Formula	Symmetry	System	Method	Remark	Result
TiHfSr2O6	Fm-3m, cubic	+0.8% biaxial strain in the (001) plane	GGA-PBE	doubtful	hole mass (harmonic mean over directions) 1.261 m_e
ScAuO2	P63/mmc, hexagonal	-	GLLB-SC	-	hole mass (harmonic mean over directions) 0.747 m_e
ordered Mo0.75W0.25Se2	Imm2, orthorhombic	+3.6% biaxial strain in the (010) plane, other dimensions held	GFN1-xTB (tight binding)	-	hole mass (harmonic mean over directions) 0.935 m_e; energy relative to the unstrained cell 24.97 meV/atom; mean in-plane stress, positive in tension 5.300 GPa
AlGaN2	P3m1	-1.5% uniaxial strain along [1-100]	TASK	-	hole mass (harmonic mean over directions) 0.610 m_e
ordered Mg0.375Zn0.625O	Pm, monoclinic	+2% uniaxial strain along [001], other dimensions held	r²SCAN	-	hole mass (harmonic mean over directions) 0.940 m_e; energy relative to the unstrained cell 2.874 meV/atom; uniaxial stress, positive in tension 3.979 GPa
ZrGe2SiO8	Imm2, orthorhombic	at 4 GPa	GGA-PBE	-	hole mass (harmonic mean over directions) 1.570 m_e
Al2GaBN4	P3m1, trigonal	-	SCAN	-	hole mass (harmonic mean over directions) 0.754 m_e
SnSi5C6	P3m1, trigonal	-1.2% biaxial strain in the (0001) plane	GGA-PBE	-	hole mass (harmonic mean over directions) 0.611 m_e; energy relative to the unstrained cell 5.458 meV/atom; mean in-plane stress, positive in tension -6.383 GPa
NbTaLiKO6	R3, rhombohedral	-	mBJ	doubtful	hole mass (harmonic mean over directions) 2.501 m_e
ordered CdS0.75Se0.25	P-43m, cubic	+2% uniaxial strain along [110]	LDA+SOC	-	hole mass (harmonic mean over directions) 0.172 m_e
Ti3SrBa2O9	Cmmm, orthorhombic	-1.6% uniaxial strain along [100]	r²SCAN	doubtful	hole mass (harmonic mean over directions) 1.175 m_e
TiHfPb2O6	P4mm, tetragonal	-0.75% biaxial strain in the (100) plane	r²SCAN	-	hole mass (harmonic mean over directions) 0.551 m_e; energy relative to the unstrained cell 1.108 meV/atom; mean in-plane stress, positive in tension -1.774 GPa
CuLaSbCl	R3m, rhombohedral	-	revPBE	-	hole mass (harmonic mean over directions) 1.804 m_e
LiAsF6 (lithium hexafluoroarsenate)	R-3, rhombohedral	on the lattice of LiPF6	GGA-PBE	doubtful	hole mass (harmonic mean over directions) 8.641 m_e
ordered Sc0.6In0.4N	C2/m, monoclinic	+1% uniaxial strain along [001]	GGA-PBEsol	doubtful: the differences between the cells may be largely numerical noise or rounding	hole mass (harmonic mean over directions) 0.490 m_e
ordered Hf0.25Zr0.75O2	Pmm2, orthorhombic	+1% biaxial strain in the (001) plane	GGA-PBE	doubtful	hole mass (harmonic mean over directions) 1.484 m_e